Calculated properties

BaYB12 (space group P4/mmm), neutral yttrium self-interstitial, 28-atom simulation cell by optPBE-vdW => electronic density of states near the Fermi level (within about 0.4 eV) 0.159 states/eV per atom
PtPbBi6I12 (space group R-3), Se substituting for I (2-fold site), 1 in 24 by rVV10 (remark: doubtful) => substitutional energy 0.89 eV
Co5Pt7 (space group Cm), Fe substituting for Co (site 4 of 5), 1 in 15 by LDA => electronic density of states near the Fermi level (within about 0.4 eV) 1.191 states/eV per atom, electron spin polarization in an energy window around E_F -38.92 %, net magnetic moment of the simulation cell (spin only) 33.7 Bohr magnetons, highest spin magnetic moment among all atomic sites 2.809 Bohr magnetons
Sn3Ge11 (space group R3m) by HSE06 => electronic density of states near the Fermi level (within about 0.4 eV) 0.029 states/eV per atom
Sc2Te3 (space group Immm), (010) facet, 8.7 Å slab by vdW-DF-cx => calculated E_g (direct) 0.746 eV
antiperovskite Rb3AuO, neutral oxygen vacancy defect, 40-atom simulation cell by r2SCAN+D3(BJ) => net magnetic moment of the simulation cell (spin only) 0.094 Bohr magnetons, highest spin magnetic moment among all atomic sites 0.003 Bohr magnetons
Te (space group P212121), (010) surface, 8.5 Å film by WC => ionization potential 4.61 eV [observed: Te (P3121): ionisation energy = 4.9 eV (sum of gap and electron affinity)]
Zr2TiGeO8 (space group Cmmm), (100) surface, 9.9 Å film by r2SCAN+D3(BJ) => surface energy per unit area 1.32 J m⁻²
Mg2YNi, (001)-cut slab, approximately 12 Å thick, indexed in the unit cell of the ordered structure by r2SCAN => calculated E_gap 0.00 eV
Ba3Zr2TaO9 (space group P-3m1), neutral zirconium-on-barium antisite defect (site 2 of 2), 30-atom simulation cell by r2SCAN => electronic density of states near the Fermi level (within about 0.4 eV) 0.260 states/eV per atom
La4PSe2S (space group I4/mmm) by r2SCAN => formation enthalpy -2.23 eV atom⁻¹
Ba2CuO4 (space group I4/mmm), neutral hydrogen interstitial, 35-atom simulation cell by r2SCAN => maximum change in position of a host atom 0.193 Å